DFT results

CCl2N2Sr2 (C2/m) / GW (G0W0 from r²SCAN) / calculated minimum direct band gap: 7.02 eV / quasiparticle renormalization factor Z at the VBM: 0.80 / renormalisation factor Z at the conduction-band minimum: 0.86 / calculated band gap including spin-orbit coupling: 6.57 eV / calculated spin-orbit-corrected direct band-gap energy: 7.01 eV
Ba2GePt4Zn3 (P-4m2) / DFT (r2SCAN) / width of the hyperbolic region: 0.00 eV / mean imaginary part of the interband dielectric function from 800 to 2500 nm: 29
AlSnZn11 (C2/m) / DFT (r2SCAN) / average Bader charge of Zn: -0.11 e / average Bader charge of Al: 0.91 e / average Bader charge of Sn: 0.31 e
GaCrSe3 (Pnma) / hybrid DFT (HSE06) / calculated band gap Eg: 1.9 eV
O4SnTi (I41md) / DFT (r2SCAN) / bulk modulus B0: 219 GPa
Al3Cu2Hf2PdZr (Amm2) / DFT (r2SCAN) / elastic constant C11: 214 GPa / elastic constant C12: 109 GPa / elastic constant C13: 110 GPa / elastic constant C22: 233 GPa / elastic constant C23: 85.8 GPa / elastic constant C33: 235 GPa
Ni(NO3)2·4H2O (P-1) / r²SCAN+U+rVV10 / band gap pressure coefficient: -70.8 meV/GPa / calculated band gap volume deformation potential: 2.03 eV / calculated slope of the minimum direct gap vs. ln(V/V0): 1.71 eV / logarithmic volume derivative of the magnetic moment: -0.02 / bulk modulus: 28.7 GPa
Ca10Al6Si13N30 (P1) / DFT (r2SCAN) / Al 3p electron count per atom (filled states): 0.9 / occupied Al 3p band center relative to the valence band maximum: -4.89 eV / Si 3p electron count per atom (filled states): 1.2 / occupied Si 3p band center relative to the valence band maximum: -5.77 eV / N 2p electron count per atom (filled states): 4.6 / occupied N 2p band center relative to the valence band maximum: -4.00 eV